First-principles data

We ran DFT (r2SCAN) on Co6Ge6Hf in P6/mmm and found that its modulus of rigidity (G) is 110 GPa, its Young's modulus E is 277 GPa, its Poisson ratio is 0.26, its calculated density is 9.64 g/cm3, its bulk modulus of elasticity is 189 GPa and its universal elastic anisotropy (AU) is 0.18.
When GeInZr4 in P4/mcc is calculated with DFT (r2SCAN), the interband contribution to ε2 at 0.5 eV is 59, the interband contribution to ε2 at 0.75 eV is 33, the interband contribution to ε2 at 1 eV is 34, the interband contribution to ε2 at 1.25 eV is 26, the interband contribution to ε2 at 1.5 eV is 19 and the interband contribution to ε2 at 2 eV is 18.
We ran DFT (r2SCAN) on AuCaPtY in Amm2 and found that its ε′(633 nm) is -1.0 and its imaginary permittivity ε″ at 633 nm is 8.9.
When AcAs2O8Y in I-4 is calculated with DFT (r2SCAN), the nearest-neighbour As–O distance is 1.70 Å, the nearest-neighbour Y–O distance is 2.40 Å and the nearest-neighbour Ac–O distance is 2.54 Å.
We ran r2SCAN+U+rVV10 on Cl3FTl2V in Immm and found that its nearest-neighbour V–F distance is 2.05 Å, its nearest-neighbour V–Cl distance is 2.50 Å and its nearest-neighbour Tl–Cl distance is 3.17 Å.
We ran DFT (r2SCAN) on Sr2Rh3ZnGa4 in P-4m2 and found that its plasma frequency ωp is 4.51 eV, its rms Fermi velocity ⟨v_F²⟩^(1/2) is 5.50 ×10⁵ m/s, its ρ0 × λ is 13.7 ×10⁻¹⁶ Ω m², its smallest intraband plasma frequency is 3.39 eV, its max. plasma freq. is 4.98 eV and its resistivity × MFP along the best axis is 11.0 ×10⁻¹⁶ Ω m².
We ran DFT (r2SCAN) on Ti2TaPt in P42/mmc and found that its partial DOS of Ti 3d states at EF per eV and Ti atom is 0.82, its partial DOS of Ta 5d states at EF per eV and Ta atom is 0.47 and its partial DOS of Pt 5d states at EF per eV and Pt atom is 0.22.
When In2Na2S6Zr in C2/m is calculated with DFT (r2SCAN), the ΔHf is -1.26 eV/atom.
We ran DFT (r2SCAN) on AgRu3Y4 in P4/mmm and found that its CIE L* is 76, its CIELAB a* is 4, its CIELAB b* (+ yellow, − blue) is 6 and its C* value in CIELAB color space is 7.
When Ag6BiF12 in P-1 is calculated with DFT (r2SCAN), the magnetization M is 0.00 μB/atom.
When AlCFe2Mn in C2/m is calculated with DFT (r2SCAN), the d ln M/d ln V is 1.15 and the bulk modulus of elasticity is 145 GPa.
When Hf6MnIn2 in P-62m is calculated with DFT (r2SCAN), the bulk elastic modulus is 105 GPa.
When BaNb4O11 in P6322 is calculated with DFT (r2SCAN), the band gap pressure coefficient is 21.0 meV/GPa, the calculated band gap volume deformation potential is -3.60 eV, the calculated aV (lowest direct gap) is -3.38 eV and the bulk modulus of elasticity is 171 GPa.
When Mg2Ir3Ga2 in R-3m is calculated with DFT (r2SCAN), the atomic volume is 15.8 Å³/atom.
When La7Nb3O30W4 in P-1 is calculated with DFT (r2SCAN), the energy above the ground-state hull is 2 meV per atom, the cohesive energy per atom is 6.92 eV/atom, the calculated density is 7.05 g/cm3 and the SOC-corrected formation energy is -3.188 eV/atom.
When CuSnAsSe3 in P21/m is calculated with r2SCAN shifted to the HSE06 gap, the refractive index for 589 nm light polarised at an angle of 22° to the a-axis is 4.49, the refractive index n for 589 nm light polarised at 11° to the c axis is 4.22 and the refractive index at 589 nm for light polarized along b is 6.06.
When Tl2CuHgCl6 in C2/m is calculated with r2SCAN+rVV10, the b-axis hole effective mass is 3.6 m0, the mh* (16° from c) is 14 m0 and the hole effective mass at 16° from the a* axis is 37 m0.
When Sc3Sb2 in Pnma is calculated with DFT (r2SCAN), the D(EF) with spin-orbit interaction is 0.68 per eV per atom.
We ran DFT (r2SCAN) on IrLa4Pd2 in C2/m and found that its unscreened plasma energy of the conduction electrons is 3.03 eV, its lowest bare plasma energy over all polarisations is 2.57 eV, its lowest-energy plasmon is 10.98 eV, its localized surface plasmon resonance quality factor −ε1/ε2 at 633 nm is 0.01, its solar absorptance of an opaque sample is 46 % and its daylight transmittance of a 10 nm film is 32 %.
We ran DFT (r2SCAN) on BiO6Sr4 in R-3c and found that its bulk elastic modulus is 82 GPa.
We ran r2SCAN+U shifted to the HSE06 gap on CoO3RbTl in P-1 and found that its refractive index at 589 nm in a direction 14° from the b axis is 1.95, its refractive index n for 589 nm light polarised at 48° to the c axis is 2.17 and its refractive index for 589 nm light polarised at an angle of 38° to the a-axis is 2.31.
When Al2BaZn6 in P4/mmm is calculated with DFT (r2SCAN), the partial DOS of Ba 5d states at EF per eV and Ba atom is 0.57, the partial DOS of Zn 3d states at EF per eV and Zn atom is 0.009 and the partial DOS of Al 3p states at EF per eV and Al atom is 0.31.
When CH3NH3F in R3m is calculated with r2SCAN+rVV10, the atomic volume is 8.1 Å³/atom.
We ran DFT (r2SCAN) on Al7Ca3Zn4 in C2/m and found that its partial DOS of Ca 3d states at EF per eV and Ca atom is 0.40, its partial DOS of Zn 3d states at EF per eV and Zn atom is 0.012 and its partial DOS of Al 3p states at EF per eV and Al atom is 0.32.